Relaxed structures from a DFT study of Ba on Zn's site in Zn4SeS3 (P-43m)

They can include metastable forms and reference structures, such as a clean host or a free molecule. Learned potentials proposed many of the starting structures, and made any amorphous part.

A periodic cell (BaS18Se6Zn23), relaxed in r2SCAN:
48
Lattice="-5.4591 -5.4591 5.4591 -5.4591 5.4591 5.4591 -5.4591 0 -10.9182" pbc="T T T"
Zn -6.954 1.404 -6.828
S -7.906 -2.381 -5.803
Se -5.388 0.065 -5.535
S -8.236 2.725 -5.42
Zn -6.771 -1.291 -4.1
Zn -9.52 1.374 -4.064
Ba -9.365 -3.991 -3.934
S -2.749 -0.041 -2.784
S -10.875 2.729 -2.785
S -5.504 -2.716 -2.721
S -8.194 -0.016 -2.736
S -5.38 2.632 -2.73
S -11.244 -2.406 -2.458
Zn -12.256 1.417 -1.473
Zn -4.058 -1.409 -1.415
Zn -6.856 1.381 -1.405
Zn -9.562 -1.294 -1.318
Zn -9.51 3.921 -1.311
S -8.184 -2.706 -0.038
Se -5.454 -0.019 -0.023
Se -10.971 0.065 0.087
S -8.184 2.618 0.077
Zn -4.059 1.42 1.319
Zn -9.455 -4.069 1.356
Zn -12.234 -1.533 1.406
Zn -6.879 -1.373 1.38
Zn -6.858 4.01 1.402
Zn -9.539 1.389 1.49
S -2.725 0.064 2.631
S -5.502 -2.694 2.72
S -8.201 -0.023 2.749
S -5.457 2.661 2.692
S -13.305 -0.385 3.079
Zn -4.082 -1.292 3.935
Zn -6.919 -4.056 3.99
Zn -4.067 3.998 4.005
Zn -9.534 -1.415 4.052
Zn -6.868 1.39 4.059
Zn -12.23 1.37 4.159
Se -5.657 5.275 5.253
S -8.179 -2.711 5.429
S -8.242 2.68 5.446
Se -10.864 -0.04 5.538
Se -5.468 -0.009 5.453
Zn -6.973 -1.297 6.846
Zn -6.913 4.001 6.842
Zn -9.557 1.432 6.901
S -8.251 0.068 8.224

A periodic cell (BaS18Se6Zn23, charge +2), relaxed in r2SCAN with forces of up to 0.11 eV/Å left:
48
Lattice="-5.4591 -5.4591 5.4591 -5.4591 5.4591 5.4591 -5.4591 0 -10.9182" pbc="T T T"
Zn -6.932 1.436 -6.876
S -7.888 -2.3 -5.857
Se -5.395 0.074 -5.553
S -8.213 2.755 -5.422
Zn -6.768 -1.252 -4.073
Zn -9.504 1.364 -4.094
Ba -9.076 -4.079 -3.913
S -2.742 -0.042 -2.767
S -10.856 2.756 -2.813
S -5.527 -2.718 -2.715
S -8.218 -0.025 -2.73
S -5.378 2.587 -2.69
S -11.148 -2.496 -2.591
Zn -12.277 1.442 -1.527
Zn -4.06 -1.39 -1.41
Zn -6.88 1.344 -1.389
Zn -9.622 -1.305 -1.34
Zn -9.527 3.891 -1.272
Zn -6.743 -3.993 -1.208
S -8.224 -2.69 -0.018
Se -5.464 -0.034 -0.003
Se -11.048 0.067 0.072
S -8.193 2.576 0.102
Zn -4.07 1.446 1.304
Zn -9.451 -4.09 1.384
Zn -12.199 -1.575 1.443
Zn -6.904 -1.355 1.404
Zn -1.447 -1.415 1.359
Zn -6.886 3.979 1.438
Zn -9.581 1.359 1.49
S -2.716 0.105 2.6
S -5.5 -2.688 2.707
S -5.459 2.667 2.711
S -8.223 -0.012 2.754
S -13.169 -0.456 3.265
Zn -4.105 -1.237 3.88
Zn -6.901 -4.052 3.994
Zn -9.512 -1.44 4.05
Zn -4.088 4.017 4.022
Zn -6.873 1.385 4.063
Se -5.597 5.36 5.302
S -8.167 -2.708 5.422
Se -5.465 0.002 5.443
S -8.226 2.704 5.431
Se -10.865 -0.093 5.553
Zn -6.95 -1.312 6.835
Zn -9.55 1.472 6.878
S -8.265 0.064 8.189

A periodic cell (BaS18Se6Zn23, charge +4), relaxed in r2SCAN with forces of up to 0.12 eV/Å left:
48
Lattice="-5.4591 -5.4591 5.4591 -5.4591 5.4591 5.4591 -5.4591 0 -10.9182" pbc="T T T"
Zn -7.008 1.272 -6.971
S -7.697 -2.175 -5.95
Se -5.353 0.119 -5.607
S -8.141 2.722 -5.494
Se -11.299 -4.907 -4.947
Ba -8.483 -4.174 -4.191
Zn -9.523 1.377 -4.169
Zn -6.66 -1.176 -4.056
S -11.265 -3.274 -3.346
S -10.778 2.857 -2.919
S -8.192 0.016 -2.803
S -5.509 -2.713 -2.742
S -2.734 -0.057 -2.666
S -13.652 0.041 -2.692
S -5.39 2.554 -2.718
Zn -12.103 1.499 -1.658
Zn -6.883 1.379 -1.376
Zn -4.09 -1.395 -1.342
Zn -9.484 3.939 -1.32
Zn -6.7 -3.936 -1.198
Zn -9.191 -1.076 -1.111
S -8.195 -2.738 0.042
Se -5.561 -0.064 0.009
Se -11.003 0.013 -0.033
S -8.204 2.62 0.091
Zn -9.429 -4.139 1.446
Zn -12.128 -1.64 1.397
Zn -4.261 1.455 1.35
Zn -6.882 -1.39 1.515
Zn -1.596 -1.351 1.51
Zn -9.563 1.368 1.455
Zn -6.92 4.013 1.455
S -3.007 0.05 2.681
S -5.535 -2.784 2.8
S -8.247 0.005 2.76
S -5.557 2.744 2.827
S -13.079 -0.448 3.277
Zn -3.862 3.831 3.83
Zn -9.632 -1.366 3.982
Zn -4.219 -1.341 4.02
Zn -7.082 -3.951 4.077
Zn -6.94 1.373 4.144
S -8.449 -2.672 5.404
Se -5.54 -0.035 5.511
S -8.228 2.75 5.512
Se -10.91 -0.057 5.569
Zn -7.065 -1.421 6.717
Zn -9.543 1.463 6.925

A periodic cell (BaS18Se6Zn23, charge -2), relaxed in r2SCAN with forces of up to 0.14 eV/Å left:
48
Lattice="-5.4591 -5.4591 5.4591 -5.4591 5.4591 5.4591 -5.4591 0 -10.9182" pbc="T T T"
Zn -6.9 1.416 -6.772
S -7.864 -2.415 -5.77
Se -10.911 0.027 -5.411
Se -5.45 0.033 -5.434
S -8.225 2.789 -5.435
Ba -9.547 -4.158 -4.178
Zn -9.507 1.487 -4.047
Zn -6.918 -1.454 -3.871
S -2.798 -0.025 -2.754
S -8.149 0.202 -2.731
S -10.88 2.768 -2.729
S -11.259 -2.449 -2.511
Zn -7.352 -3.562 -1.856
Zn -9.054 -1.833 -1.867
Zn -12.175 1.359 -1.383
Zn -6.837 1.49 -1.352
Zn -4.012 -1.419 -1.346
Zn -9.494 3.995 -1.26
Se -10.816 -0.07 -0.035
Se -5.476 -0.033 0.012
S -8.174 2.665 0.124
S -8.132 -2.664 0.275
Zn -4.068 1.393 1.322
Zn -9.509 -4.048 1.398
Zn -12.17 -1.45 1.396
Zn -9.539 1.314 1.431
Zn -6.839 4.096 1.397
Zn -1.5 -1.494 1.482
Zn -6.845 -1.342 1.561
S -2.721 0.084 2.682
S -10.769 2.743 2.744
S -5.461 2.657 2.665
S -10.824 -2.758 2.796
S -8.18 0.036 2.849
S -5.444 -2.698 2.851
S -13.354 -0.352 3.014
Zn -6.978 -4.038 3.993
Zn -4.032 -1.282 4.032
Zn -4.06 3.987 3.976
Zn -6.858 1.449 4.116
Zn -9.599 -1.303 4.154
Se -5.877 5.066 5.115
S -8.205 -2.685 5.454
Se -11.035 0.09 5.452
S -8.273 2.641 5.552
Zn -6.992 -1.282 6.879
Zn -9.668 1.349 6.896
S -8.268 0.094 8.257

A periodic cell (BaS18Se6Zn23, charge -4), relaxed in r2SCAN with forces of up to 0.15 eV/Å left:
48
Lattice="-5.4591 -5.4591 5.4591 -5.4591 5.4591 5.4591 -5.4591 0 -10.9182" pbc="T T T"
Zn -6.825 1.316 -6.729
S -7.809 -2.212 -5.784
Se -5.424 -0.024 -5.353
S -8.197 2.699 -5.424
Se -10.996 -0.084 -5.333
Ba -9.533 -4.098 -4.432
Zn -9.552 1.407 -4.11
Zn -7.228 -1.747 -3.604
S -2.793 -0.03 -2.82
S -10.818 2.871 -2.833
S -8.184 0.219 -2.681
S -5.422 2.698 -2.723
S -13.653 0.396 -2.557
S -11.146 -2.569 -2.493
Zn -7.279 -3.616 -1.858
Zn -9.07 -1.826 -1.831
Zn -12.095 1.587 -1.401
Zn -4.037 -1.348 -1.349
Zn -6.781 1.417 -1.326
Zn -9.518 4.074 -1.304
Se -10.885 0.001 -0.042
S -8.223 2.663 0.005
Se -5.335 0.083 0.062
S -8.114 -2.684 0.189
Zn -12.222 -1.447 1.348
Zn -9.515 -4.036 1.369
Zn -6.776 -1.288 1.419
Zn -9.508 1.32 1.4
Zn -6.91 4.026 1.361
Zn -3.725 1.913 1.713
S -2.666 0.059 2.637
S -5.855 2.427 2.605
S -5.435 -2.659 2.764
S -8.254 -0.087 2.758
S -10.705 2.723 2.76
S -13.402 -0.272 2.936
Zn -3.932 3.611 3.609
Zn -6.862 -4.145 3.896
Zn -4.087 -1.185 4.004
Zn -9.574 -1.427 4.116
Zn -6.987 1.253 4.183
Se -5.705 4.932 4.931
S -8.077 -2.755 5.241
Se -10.955 -0.016 5.494
S -8.293 2.665 5.49
Zn -6.923 4.014 6.785
Zn -9.609 1.386 6.883
Zn -7.548 -1.669 7.442

A periodic cell (BaS18Se6Zn23, charge -3, atomic moments summing to 0.5 μB), relaxed in r2SCAN with forces of up to 0.26 eV/Å left:
48
Lattice="-5.4591 -5.4591 5.4591 -5.4591 5.4591 5.4591 -5.4591 0 -10.9182" pbc="T T T"
Zn -6.869 1.404 -6.735
S -7.91 -2.277 -5.75
S -8.212 2.777 -5.398
Se -11.022 -0.028 -5.322
Se -5.51 -0.006 -5.344
Ba -9.415 -4.297 -4.303
Zn -9.566 1.471 -4.07
Zn -7.196 -1.711 -3.626
S -2.779 0.019 -2.786
S -10.838 2.905 -2.772
S -8.216 0.239 -2.679
S -11.131 -2.587 -2.553
S -13.654 0.341 -2.601
Zn -9.043 -1.862 -1.874
Zn -7.237 -3.612 -1.78
Zn -3.976 -1.371 -1.381
Zn -6.849 1.496 -1.35
Zn -12.139 1.587 -1.378
Zn -9.526 4.077 -1.21
Se -10.917 0.009 -0.025
Se -5.456 -0.01 -0.016
S -8.193 2.685 0.109
S -8.179 -2.666 0.217
Zn -4.053 1.456 1.337
Zn -9.553 -4.058 1.382
Zn -12.196 -1.438 1.415
Zn -1.461 -1.379 1.378
Zn -9.531 1.314 1.415
Zn -6.852 4.088 1.403
Zn -6.854 -1.32 1.484
S -5.597 2.571 2.645
S -2.724 0.108 2.669
S -10.843 -2.748 2.789
S -5.469 -2.634 2.806
S -8.211 -0.004 2.816
S -10.706 2.736 2.765
S -13.304 -0.332 3.111
Zn -6.902 -4.061 3.989
Zn -4.107 -1.187 4.036
Zn -9.59 -1.335 4.146
Zn -6.91 1.393 4.152
Se -5.75 5.008 4.963
S -8.185 -2.72 5.391
Se -10.964 0.076 5.51
S -8.269 2.705 5.526
Zn -9.624 1.435 6.909
Zn -7.234 -1.452 7.15
Zn -9.244 -1.697 9.083

A periodic cell (BaS18Se6Zn23, charge -1, atomic moments summing to 0.4 μB), relaxed in r2SCAN with forces of up to 0.23 eV/Å left:
48
Lattice="-5.4591 -5.4591 5.4591 -5.4591 5.4591 5.4591 -5.4591 0 -10.9182" pbc="T T T"
Zn -6.943 1.407 -6.842
S -7.819 -2.341 -5.851
Se -5.358 0.102 -5.526
S -8.251 2.723 -5.455
Zn -6.747 -1.271 -4.077
Zn -9.507 1.393 -4.058
Ba -9.237 -3.987 -3.944
S -10.887 2.723 -2.792
S -5.463 -2.696 -2.73
S -8.175 0.025 -2.741
S -2.744 -0.048 -2.737
S -5.368 2.637 -2.701
S -11.268 -2.448 -2.533
Zn -12.234 1.371 -1.476
Zn -7.004 -3.946 -1.418
Zn -9.443 -1.485 -1.418
Zn -4.072 -1.409 -1.389
Zn -6.88 1.429 -1.4
Zn -9.527 3.911 -1.32
Se -10.914 -0.013 0.023
Se -5.494 -0.017 -0.003
S -8.204 2.626 0.105
S -8.151 -2.645 0.171
Zn -4.094 1.419 1.318
Zn -9.435 -4.065 1.426
Zn -12.222 -1.571 1.375
Zn -1.48 -1.456 1.413
Zn -6.868 4.042 1.388
Zn -6.868 -1.321 1.53
Zn -9.564 1.368 1.479
S -2.746 0.083 2.633
S -5.476 2.685 2.69
S -5.482 -2.693 2.799
S -8.223 0.037 2.827
S -13.306 -0.481 3.052
Zn -6.947 -4.048 4.031
Zn -4.063 -1.279 3.973
Zn -4.101 4.018 4.014
Zn -9.6 -1.357 4.087
Zn -6.876 1.442 4.097
Se -5.695 5.268 5.287
S -8.236 -2.685 5.433
Se -5.479 0.003 5.464
Se -10.979 0.058 5.485
S -8.266 2.694 5.488
Zn -7.012 -1.29 6.844
Zn -9.62 1.425 6.89
S -8.291 0.081 8.221

A periodic cell (BaS18Se6Zn23, charge +1, atomic moments summing to 0.7 μB), relaxed in r2SCAN:
48
Lattice="-5.4591 -5.4591 5.4591 -5.4591 5.4591 5.4591 -5.4591 0 -10.9182" pbc="T T T"
Zn -6.959 1.411 -6.859
S -7.972 -2.402 -5.795
Se -5.394 0.059 -5.559
S -8.237 2.736 -5.428
Zn -6.794 -1.285 -4.124
Zn -9.532 1.37 -4.079
Ba -9.204 -4.003 -3.749
S -2.729 -0.041 -2.771
S -10.89 2.732 -2.791
S -5.514 -2.709 -2.74
S -8.21 -0.017 -2.75
S -5.376 2.6 -2.731
S -11.244 -2.41 -2.508
Zn -12.307 1.421 -1.492
Zn -4.062 -1.393 -1.422
Zn -6.86 1.357 -1.408
Zn -6.726 -4.032 -1.261
Zn -9.586 -1.284 -1.334
Zn -9.525 3.885 -1.302
S -8.207 -2.708 -0.051
Se -5.46 -0.024 -0.018
Se -11.008 0.068 0.072
S -8.181 2.599 0.078
Zn -4.069 1.428 1.322
Zn -9.445 -4.097 1.358
Zn -12.211 -1.568 1.395
Zn -6.897 -1.366 1.375
Zn -6.867 3.993 1.419
Zn -9.55 1.375 1.482
S -2.734 0.065 2.625
S -5.519 -2.694 2.699
S -8.212 -0.019 2.743
S -5.457 2.673 2.708
S -13.18 -0.47 3.199
Zn -4.113 -1.285 3.911
Zn -6.894 -4.062 4.007
Zn -9.522 -1.44 4.031
Zn -4.097 4.03 4.022
Zn -6.88 1.395 4.051
Se -5.568 5.38 5.341
S -8.187 -2.721 5.42
Se -5.483 0 5.437
S -8.231 2.71 5.429
Se -10.861 -0.076 5.531
Zn -6.994 -1.293 6.814
Zn -6.899 4.039 6.814
Zn -9.555 1.469 6.875
S -8.279 0.068 8.191

A periodic cell (BaS18Se6Zn23, charge +3, atomic moments summing to 0.7 μB), relaxed in r2SCAN:
48
Lattice="-5.4591 -5.4591 5.4591 -5.4591 5.4591 5.4591 -5.4591 0 -10.9182" pbc="T T T"
Zn -6.998 1.242 -6.956
S -7.748 -2.2 -5.988
Se -5.329 0.133 -5.595
S -8.139 2.712 -5.507
Se -11.31 -4.916 -4.957
Zn -9.512 1.382 -4.153
Ba -8.483 -4.137 -4.145
Zn -6.66 -1.188 -4.117
S -11.287 -3.285 -3.354
S -10.789 2.847 -2.917
S -8.164 0.019 -2.81
S -5.542 -2.721 -2.741
S -2.743 -0.061 -2.668
S -13.633 0.04 -2.677
S -5.367 2.587 -2.721
Zn -12.098 1.489 -1.643
Zn -6.859 1.401 -1.382
Zn -4.112 -1.401 -1.347
Zn -9.507 3.924 -1.308
Zn -6.692 -4.02 -1.188
Zn -9.155 -1.06 -1.1
S -8.166 -2.732 0.027
Se -10.982 0.01 -0.023
Se -5.555 -0.048 0.009
S -8.202 2.624 0.094
Zn -9.417 -4.114 1.431
Zn -12.136 -1.641 1.386
Zn -4.255 1.453 1.352
Zn -6.909 4.036 1.438
Zn -6.87 -1.388 1.499
Zn -1.604 -1.359 1.518
Zn -9.561 1.381 1.473
S -3.018 0.035 2.698
S -5.554 -2.793 2.793
S -8.235 0.012 2.762
S -5.552 2.75 2.825
S -13.115 -0.5 3.231
Zn -3.852 3.83 3.819
Zn -4.27 -1.358 4.023
Zn -9.638 -1.326 3.999
Zn -7.103 -3.949 4.07
Zn -6.937 1.386 4.142
S -8.454 -2.666 5.409
Se -5.543 -0.021 5.523
S -8.231 2.754 5.511
Se -10.873 -0.029 5.611
Zn -7.074 -1.412 6.718
Zn -9.536 1.453 6.933

A periodic cell (BaS18Se6Zn23, charge +1, atomic moments summing to 0.7 μB), relaxed in r2SCAN with forces of up to 0.21 eV/Å left:
48
Lattice="-5.4591 -5.4591 5.4591 -5.4591 5.4591 5.4591 -5.4591 0 -10.9182" pbc="T T T"
Zn -6.951 1.408 -6.873
S -7.895 -2.329 -5.868
Se -5.387 0.065 -5.556
S -8.23 2.719 -5.429
Zn -6.768 -1.26 -4.104
Zn -9.53 1.348 -4.096
Ba -9.062 -4.009 -3.844
S -2.74 -0.068 -2.752
S -10.873 2.726 -2.804
S -5.542 -2.73 -2.723
S -8.223 -0.038 -2.741
S -5.38 2.581 -2.718
S -11.198 -2.48 -2.561
Zn -12.287 1.409 -1.523
Zn -4.076 -1.417 -1.398
Zn -6.874 1.338 -1.398
Zn -9.634 -1.301 -1.34
Zn -9.543 3.866 -1.279
Zn -6.74 -4.053 -1.216
S -8.228 -2.713 -0.045
Se -5.474 -0.038 -0.011
Se -11.041 0.057 0.081
S -8.2 2.571 0.097
Zn -4.087 1.423 1.321
Zn -9.439 -4.112 1.375
Zn -12.22 -1.593 1.415
Zn -6.91 -1.383 1.378
Zn -6.88 3.978 1.42
Zn -9.577 1.353 1.494
S -2.737 0.069 2.612
S -5.525 -2.71 2.706
S -8.223 -0.034 2.748
S -5.471 2.664 2.714
S -13.2 -0.491 3.227
Zn -4.129 -1.276 3.888
Zn -6.903 -4.079 4.017
Zn -9.529 -1.449 4.041
Zn -4.101 4.01 4.025
Zn -6.883 1.376 4.058
Se -5.576 5.361 5.337
S -8.198 -2.735 5.421
Se -5.484 -0.022 5.437
S -8.23 2.689 5.443
Se -10.855 -0.086 5.554
Zn -6.98 -1.331 6.815
Zn -6.903 4.035 6.817
Zn -9.547 1.45 6.898
S -8.262 0.037 8.195

A periodic cell (BaS18Se6Zn23, charge +1, atomic moments summing to 0.7 μB), relaxed in r2SCAN with forces of up to 0.21 eV/Å left:
48
Lattice="-5.4591 -5.4591 5.4591 -5.4591 5.4591 5.4591 -5.4591 0 -10.9182" pbc="T T T"
Zn -6.893 1.509 -6.85
S -8.019 -2.474 -5.696
Se -5.426 0.066 -5.548
S -8.209 2.832 -5.442
Ba -9.502 -4.464 -4.155
Zn -6.813 -1.305 -4.11
Zn -9.498 1.438 -4.1
S -2.787 -0.019 -2.867
S -5.486 -2.698 -2.759
S -8.176 0.049 -2.777
S -10.85 2.829 -2.815
S -13.65 0.091 -2.707
S -11.083 -2.481 -2.616
Zn -4.065 -1.387 -1.466
Zn -12.232 1.504 -1.479
Zn -9.521 -1.28 -1.406
Zn -6.838 1.405 -1.441
Zn -6.728 -4 -1.287
Zn -9.48 3.981 -1.301
S -8.168 -2.656 -0.057
Se -5.435 0.006 -0.054
Se -10.941 0.08 0.012
S -8.169 2.635 0.041
Zn -9.477 -4.025 1.284
Zn -4.018 1.41 1.276
Zn -12.162 -1.47 1.407
Zn -1.514 -1.461 1.384
Zn -6.858 -1.335 1.357
Zn -6.856 4.026 1.357
Zn -9.537 1.399 1.451
S -2.681 0.1 2.648
S -5.45 2.651 2.625
S -10.809 -2.794 2.723
S -5.461 -2.647 2.7
S -8.182 0.01 2.716
S -13.225 -0.327 3.118
Zn -6.985 -3.937 3.865
Zn -9.508 -1.366 4.039
Zn -4.05 -1.259 3.972
Zn -6.861 1.409 4.032
Se -5.92 5.096 4.933
S -8.152 -2.678 5.414
Se -5.448 0.055 5.431
S -8.265 2.685 5.41
Se -10.838 -0.017 5.535
Zn -6.897 -1.277 6.828
Zn -9.544 1.431 6.903
Zn -9.475 -1.476 9.35

A periodic cell (BaS18Se6Zn23), relaxed in r2SCAN:
48
Lattice="-5.4591 -5.4591 5.4591 -5.4591 5.4591 5.4591 -5.4591 0 -10.9182" pbc="T T T"
Zn -6.967 1.396 -6.827
S -7.895 -2.363 -5.843
Se -5.363 0.079 -5.54
S -8.241 2.717 -5.416
Zn -6.757 -1.273 -4.127
Zn -9.524 1.368 -4.062
Ba -9.209 -3.827 -3.77
S -2.717 -0.038 -2.752
S -10.873 2.727 -2.787
S -5.516 -2.709 -2.715
S -8.201 -0.034 -2.737
S -5.376 2.62 -2.731
S -11.289 -2.386 -2.44
Zn -12.264 1.412 -1.488
Zn -4.063 -1.394 -1.404
Zn -6.861 1.374 -1.404
Zn -9.593 -1.28 -1.298
Zn -9.513 3.907 -1.315
S -8.186 -2.711 -0.051
Se -5.456 -0.005 -0.008
Se -10.986 0.082 0.104
S -8.179 2.618 0.088
Zn -4.064 1.442 1.341
Zn -9.427 -4.075 1.377
Zn -12.236 -1.551 1.398
Zn -6.889 -1.369 1.376
Zn -6.849 4.014 1.409
Zn -9.537 1.398 1.503
S -2.73 0.066 2.63
S -5.514 -2.692 2.711
S -5.451 2.693 2.726
S -8.201 -0.017 2.756
S -13.282 -0.426 3.095
Zn -4.099 -1.291 3.922
Zn -6.876 -4.07 4.034
Zn -9.535 -1.422 4.047
Zn -4.077 4.042 4.05
Zn -6.865 1.397 4.066
Zn -12.209 1.345 4.178
S -8.187 -2.715 5.426
S -8.213 2.719 5.446
Se -5.529 5.402 5.383
Se -5.473 -0.013 5.453
Se -10.834 -0.037 5.557
Zn -6.993 -1.296 6.835
Zn -6.871 4.047 6.831
Zn -9.532 1.467 6.901
S -8.257 0.074 8.218

A periodic cell (BaS36Se12Zn47), relaxed in r2SCAN:
96
Lattice="5.4591 10.9182 5.4591 5.4591 5.4591 -10.9182 -5.4591 10.9182 -5.4591" pbc="T T T"
S 3.039 16.019 -13.334
Zn 4.042 23.234 -12.334
Zn 1.395 14.86 -12.247
Se -0.003 16.396 -10.98
S 2.714 19.108 -10.962
S 2.766 13.572 -10.879
Se 5.447 21.844 -10.927
Se 5.547 16.348 -10.828
Zn 1.384 12.31 -9.556
Zn -1.396 14.998 -9.572
Zn 1.38 17.776 -9.553
Zn 3.919 9.606 -9.513
Zn 6.847 12.286 -9.528
Zn 4.063 14.951 -9.522
Zn 6.895 17.802 -9.48
Zn 4.045 20.439 -9.538
Zn 6.859 23.234 -9.516
S 0.06 13.695 -8.296
S 2.631 10.986 -8.158
S 5.46 13.62 -8.185
S 2.739 16.39 -8.231
S 5.448 19.118 -8.205
S 2.718 21.839 -8.203
S 5.447 24.556 -8.194
S 5.053 8.541 -7.839
Zn -1.315 12.331 -7.01
Zn 1.344 9.54 -6.854
Zn 4.022 12.332 -6.86
Zn 1.409 14.987 -6.901
Zn 6.847 14.971 -6.867
Zn 4.053 17.777 -6.885
Zn 1.387 20.44 -6.877
Zn 6.844 20.433 -6.873
Zn 4.04 23.231 -6.876
Zn 3.907 6.873 -6.775
Zn 6.785 9.649 -6.728
S -2.377 14.006 -5.87
Se -0.065 10.937 -5.458
S 8.168 13.636 -5.465
S 2.694 13.665 -5.458
Se 5.447 16.378 -5.473
Se 0.105 16.486 -5.513
S 2.754 19.139 -5.49
S 8.168 19.112 -5.468
Se 5.448 21.837 -5.485
S 2.623 8.238 -5.4
Se 5.405 11.026 -5.355
Zn 1.36 6.856 -4.077
Zn -1.333 9.401 -4.06
Zn 1.366 12.317 -4.074
Zn 4.042 14.982 -4.071
Zn 9.502 14.969 -4.075
Zn -1.269 15.11 -4.134
Zn 1.453 17.837 -4.064
Zn 6.843 17.782 -4.065
Zn 4.062 20.45 -4.075
Zn 4.016 9.53 -4.05
Zn 6.85 12.378 -4.006
Ba -3.784 12.664 -3.785
S 2.76 5.531 -2.831
S 5.458 8.208 -2.764
S 0.037 8.114 -2.69
S 2.687 10.931 -2.717
S -0.046 13.649 -2.744
S 5.428 13.682 -2.703
S -2.743 16.334 -2.742
S 2.714 16.379 -2.738
S 8.168 16.378 -2.736
S -0.007 19.095 -2.748
S 5.441 19.111 -2.738
S 2.723 21.836 -2.748
Zn 1.406 4.15 -1.545
Zn -1.393 6.814 -1.392
Zn 4.059 6.873 -1.436
Zn 1.396 9.491 -1.391
Zn 4.033 12.318 -1.405
Zn 1.377 14.981 -1.411
Zn 6.845 14.993 -1.393
Zn 4.04 17.772 -1.417
Zn 1.383 20.427 -1.415
Zn -1.288 12.262 -1.287
Se 0.004 5.399 0.004
S 2.733 8.16 0.002
Se 5.444 10.917 -0.011
S 2.711 13.659 -0.01
S 8.178 13.651 -0.016
Se 5.432 16.379 -0.008
S 2.722 19.096 -0.009
Zn 4.05 9.512 1.389
Zn 6.851 12.319 1.387
Zn 4.044 14.974 1.385
S 2.733 10.913 2.735
S 5.449 13.652 2.71
S 2.724 16.369 2.725
Zn 4.049 12.312 4.051
Se 5.402 10.86 5.403

A periodic cell (BaS36Se12Zn47), relaxed in r2SCAN:
96
Lattice="5.4591 10.9182 5.4591 5.4591 5.4591 -10.9182 -5.4591 10.9182 -5.4591" pbc="T T T"
S 3.069 15.979 -13.298
Zn 4.061 12.278 -12.307
Zn 4.038 23.237 -12.333
Zn 1.4 14.838 -12.222
Zn 4.172 17.718 -12.196
Se -0.004 16.388 -10.978
S 2.71 19.106 -10.96
Se 5.458 10.874 -10.908
Se 5.441 21.85 -10.923
S 2.773 13.566 -10.848
Se 5.554 16.355 -10.813
Zn -1.395 14.996 -9.559
Zn 3.914 9.62 -9.512
Zn 1.381 12.306 -9.529
Zn 6.838 12.307 -9.519
Zn 4.073 14.96 -9.494
Zn 1.372 17.78 -9.548
Zn 6.903 17.815 -9.47
Zn 4.039 20.441 -9.537
Zn 6.847 23.244 -9.52
S 0.051 13.692 -8.273
S 8.166 10.888 -8.199
S 5.468 13.638 -8.16
S 2.729 16.397 -8.22
S 8.201 16.391 -8.173
S 5.444 19.127 -8.202
S 2.715 21.841 -8.199
S 8.174 21.838 -8.197
S 5.444 24.565 -8.189
S 2.641 10.992 -8.136
S 5.069 8.533 -7.863
Zn -1.331 12.335 -6.984
Zn 1.405 14.991 -6.887
Zn 4.047 17.788 -6.881
Zn 9.518 17.797 -6.852
Zn 1.384 20.446 -6.869
Zn 6.837 20.447 -6.872
Zn 4.038 23.236 -6.876
Zn 3.922 6.875 -6.784
Zn 1.342 9.546 -6.85
Zn 4.032 12.346 -6.832
Zn 6.863 14.997 -6.85
Zn 6.781 9.649 -6.736
S -2.412 14.002 -5.852
S 8.169 13.639 -5.46
Se 10.858 16.322 -5.516
Se 5.447 16.397 -5.467
Se 0.095 16.487 -5.503
S 2.753 19.149 -5.48
S 8.166 19.13 -5.467
Se 5.446 21.848 -5.474
S 2.629 8.235 -5.408
Se -0.066 10.936 -5.449
S 2.699 13.68 -5.441
Se 5.411 11.023 -5.347
Zn 1.371 6.85 -4.08
Zn -1.318 9.385 -4.055
Zn 1.364 12.327 -4.067
Zn 4.052 15.004 -4.056
Zn 9.498 14.972 -4.073
Zn -1.294 15.115 -4.132
Zn 1.451 17.843 -4.061
Zn 6.844 17.802 -4.063
Zn 4.06 20.466 -4.061
Zn 4.009 9.533 -4.05
Zn 6.852 12.385 -3.999
Ba -3.767 12.609 -3.766
S 2.761 5.529 -2.823
S 5.451 8.213 -2.756
S 0.052 8.105 -2.686
S 2.684 10.936 -2.717
S -0.058 13.652 -2.742
S 5.43 13.689 -2.696
S 2.706 16.386 -2.733
S 8.167 16.389 -2.74
S -0.011 19.1 -2.746
S 5.436 19.121 -2.732
S 2.713 21.85 -2.741
Zn 1.388 4.162 -1.541
Zn 4.052 6.88 -1.428
Zn 1.394 9.498 -1.386
Zn 4.029 12.326 -1.401
Zn 1.363 14.988 -1.41
Zn 6.852 15.005 -1.392
Zn 4.034 17.779 -1.415
Zn 1.381 20.429 -1.416
S 2.732 8.172 0.013
Se 5.443 10.931 -0.006
S 2.705 13.669 -0.012
S 8.181 13.66 -0.014
Se 5.432 16.387 -0.01
S 2.72 19.103 -0.008
Zn 4.05 9.528 1.398
Zn 6.847 12.338 1.388
Zn 4.037 14.985 1.382
S 5.441 13.667 2.71
